Calculated properties

GeSb₂Se₂Te₂ (R3m), freestanding sheet, number of layers: 1 | rVV10 (remark: doubtful) | electron affinity: 4.63 eV